Computed values

compound & case & theory & remark & lower bound on the base-10 logarithm of the uptake rate on Cu(111) relative to HfO$_2$ at 150 °C & lower bound on the base-10 logarithm of the uptake rate on Cu(111) relative to HfO$_2$ at 250 °C & upper estimate of log10 of the uptake rate on Cu(111) relative to HfO$_2$ at 150 °C & upper estimate of log10 of the uptake rate on Cu(111) relative to HfO$_2$ at 250 °C \\
\hline
bare Cu(111) versus amorphous HfO2 with 6.7 OH per nm² & initial uptake of HfCl4 after the inhibitor (dimethylamino)trimethylsilane (100 Pa; a full layer wherever it stays), precursor at 10 Pa & transition-state theory on r²SCAN+rVV10 (no better than guessing on published processes) & this method missed its lab check on sticking probabilities; first steps on ideal surfaces, not a film's selectivity; one patch of a glass that a learned potential made; the limits are for a further step that takes 1 s or no time; this approach missed its lab check on selectivity; uptake on HfO2 may be too high & -3.0 & -5.5 & 1.3 & 3.0 \\